First-principles data

Formula & Method & Remark & Formation energy with Al(s), CH₄(g) and H₂(g) as reference states [eV] \\
\hline
Al(CH₃CH(CH₂)CH₃)2* on Al/Rh-terminated RhAl(110) & RPBE//rev-vdW-DF2 & the same calculation in rev-vdW-DF2 missed its lab check & 5.82 \\